{"formula": "GaAs", "sg": "F-43m", "case": "Mg on Ga's site at the antiphase boundary on (110), after sliding sideways from the ideal structure, charge -1", "xc": "r²SCAN (VASP)", "remark": "not checked against measurements; the reference site may not be converged", "ΔE_seg (site adjacent to the fault plane, nearest position, negative = segregation favored) [eV]": 0.634, "ΔE_seg (most favorable site near the fault, negative = segregation favored) [eV]": -0.093}
{"formula": "indium(III) nitride", "sg": "No. 186", "case": "B replacing In at the I_2 fault, (0001) plane,, charge state 0", "xc": "r²SCAN", "remark": "not checked against measurements; a lower structure may be missing", "ΔE_seg (site adjacent to the fault plane, nearest position, negative = segregation favored) [eV]": 0.058, "ΔE_seg (most favorable site near the fault, negative = segregation favored) [eV]": -0.008, "change in fault energy per 1% of sites, estimated for a dilute random solid solution [mJ/m²]": -0.7}